compound; space group; method; result
tetragonal Zn3BeTe4; I-42m; r2SCAN0; "ε_∞ 6.78; lowest zone-centre optical mode frequency 66 cm^-1; maximum phonon frequency ω_max at Γ (with NAC) 452 cm^-1"
orthorhombic AsPO5; P212121; HSE; "ε_∞ 2.92; lowest zone-centre optical mode frequency 50 cm^-1; maximum phonon frequency ω_max at Γ (with NAC) 1208 cm^-1"
hexagonal KSnAs; P63mc; r²SCAN; "ε_∞ 8.81; lowest zone-centre optical mode frequency 37 cm^-1; maximum phonon frequency ω_max at Γ (with NAC) 220 cm^-1; mean polar phonon frequency 133 cm^-1"
orthorhombic Gd3ScO6; Cmc21; HSE06, on the structure from r2SCAN+rVV10; ε_∞ 3.97